First-principles data

KMg₂GaO₄ (#121) was studied in DFT-HSE06, where its electron effective mass equals 0.36 electron masses.
Within DFT-HSE06, GaSb₃N₃As (#156) (remark: doubtful: this method may have relaxed the cell to another structure than the given one) is found to have an electron effective mass of 0.15 electron masses.
Tl₃VSeS₃ (#160) was studied in vdW-DF2 (remark: doubtful), where its electron effective mass equals 1.57 electron masses.
Within DFT-PBEsol, ordered Rb₁.₅K₀.₅Se (#115) is found to have an electron effective mass of 0.31 electron masses.